{"formula": "V-Mn-Al compound V2Mn3Al", "sg": "P4/mmm", "xc": "MACE-MPA-0 (machine-learned potential)", "elastic constant C44 [GPa]": 90.17, "Poisson's ratio (Hill average)": 0.281, "longitudinal speed of sound in a polycrystal [km/s]": 7.192, "transverse speed of sound in a polycrystal [km/s]": 3.967, "elastic Debye temperature [K]": 570.9}
{"formula": "BaLu2NiO5 (barium lutetium nickel oxide)", "sg": "Immm", "xc": "PBEsol+SOC", "computed band gap [eV]": 0.00}
{"formula": "SrScAs", "sg": "P4/nmm", "case": "(101) surface, 11.6 Å film", "xc": "HSE", "work function [eV]": 3.34}
{"formula": "thortveitite-type cobalt pyroarsenate(110)", "case": "slab thickness = 9.9 Å", "xc": "HLE16", "work function [eV]": 7.96}